First-principles data

Calculations on N on Si's site near the interface of SiO2 on Si(001) (model 2) (8.3 Å into the Si from interface 1) with r2SCAN meta-GGA (remark: one site in one model; shallow levels aren't counted) yield a stable charge with the Fermi level at the VBM of Si of 1 e and a stable charge with the Fermi level at the CBM of Si of -1 e.